First-principles data

[r²SCAN] NbMo3As6 (niobium molybdenum arsenide) (Cm, #8), neutral vacant molybdenum site (next to 6 As, 3 Mo and 2 Nb), 30 atoms/cell: near-Fermi-level density of states (DOS, window half-width ≈ 0.4 eV) = 0.402 states/eV per atom
[r²SCANh] NiCdF6 (R-3), Ag substituting for Cd, 1 in 4: computed highest occupied to lowest unoccupied eigenvalue gap = 0.000 eV, total magnetization of the cell = 1 μB, largest on-site spin moment = 0.716 μB
[r²SCAN] MgTl2SiSe4 (I-42m): elastic stiffness constant C33 = 81.35 GPa, elastic stiffness constant C44 = 8.15 GPa, Voigt-Reuss-Hill Poisson ratio ν_VRH = 0.322, aggregate compressional wave velocity V_P = 2.770 km/s, isotropic aggregate V_S = 1.419 km/s, Debye temperature from elastic constants = 157.7 K
[r²SCAN+rVV10] delafossite AgAlO2 (R-3m, #166), (10-10) surface plane, thickness t = 4.2 Å (remark: doubtful: it includes the strain energy of another functional's geometry): surface energy γ = 2.73 J/m²
[AM05] Rh3Pt5 (C2): near-Fermi-level density of states (DOS, window half-width ≈ 0.4 eV) = 1.609 states/eV per atom
[mBEEF] tetragonal S2Si (I-42d, #122), indium substituting for silicon, substitution level 1/16: total magnetization of the cell = 0.998 μB, largest on-site spin moment = 0.086 μB
[GGA-PBEsol] Co-Pd compound CoPd2 (Immm, #71), (110) surface plane, thickness t = 10.9 Å: surface energy γ = 1.81 J/m²
[N12-SX] CsAgCdTe2 (cesium silver cadmium telluride) (I-4m2, #119), (100) surface plane, thickness t = 9.1 Å: ionisation energy = 4.45 eV
[GGA-PBEsol] ZnS (Cm): electron effective mass m* = 0.17 mₑ; vs experimental value: ZnS (phase not stated): electron mass 0.28 m_e (at Γ)
[HSE] Fr2SnI4, (100) film, about 9 Å thick (on the ordered crystal's own axes), with Br for the outermost I: computed lowest direct bandgap = 1.988 eV
[HSE] NaCl-type AsIn, palladium substituting for indium, substitution level 1/16: near-Fermi-level density of states (DOS, window half-width ≈ 0.4 eV) = 0.427 states/eV per atom
[r²SCAN+rVV10] Cs2RbFeF6 (Fm-3m), (110) surface, 9.7 Å film: ionisation energy = 5.81 eV